Calculated properties

At the r2SCAN level, substitutional hydrogen on an oxygen site, H_O, in amorphous indium aluminum zinc oxide (In:Al:Zn = 3:1:2) (defect charge +1, H bridging Zn and In at 1.78 and 1.82 Å respectively, H to nearest O 2.60 Å) (remark: a learned potential made the glass; this method's wavenumbers just missed their lab check) shows a highest harmonic wavenumber of H of 1629 cm-1 and a Bader charge of H of -0.44 e.